First-principles data

We ran r2SCAN on an O atom (bonded to 1 Ga and 3 Zn at 1.83 to 2.23 Å) in a-InGaZnO4 (low density, 5.53 g/cc) (pristine, quenched model 5) (remark: such values missed their lab check; a learned potential made the glass) and found that its ¹⁷O quadrupole coupling constant (C_Q) is -2.38 MHz and its EFG asymmetry parameter η is 0.58.